DFT results

- (10-11)-oriented Co3RhSn3Ge3Te6 surface (R-3), spin polarization neglected: r²SCAN (remark: may be polar) surface energy σ 0.7 J/m2
- CsZnF3 (P63/mmc), (11-26) surface: r²SCAN surface energy σ 0.5 J/m2
- (11-20)-oriented Li5BaYHgSb4 surface (P3m1): r²SCAN surface energy σ 0.6 J/m2
- (112)-oriented YB2C2 surface (I4/mcm): r²SCAN surface energy σ 1.7 J/m2
- (102)-oriented ZnInGaGeN4 surface (I-4): r²SCAN surface energy σ 1.8 J/m2
- TlBaAg2Cu2Se4 (Cmm2), (010) surface: r²SCAN surface energy σ 0.4 J/m2
- (100)-oriented LaWB4 surface (Pbam): r²SCAN surface energy σ 2.2 J/m2
- (100)-oriented K3Pb5ThF17 surface (P1): r²SCAN surface energy σ 0.4 J/m2
- KMgAsO4 (P63), (21-30) surface: r²SCAN (remark: perhaps lowered by a distortion) surface energy σ 0.9 J/m2
- AlHf3S6 (I41/amd), (001) surface: r²SCAN+rVV10 surface energy σ 0.5 J/m2
- (0001)-oriented TiS2 surface (R-3m): r²SCAN+D4 surface energy σ 0.1 J/m2
- (11-20)-oriented Si2O(O2)3 surface (R-3m): r²SCAN surface energy σ 0.7 J/m2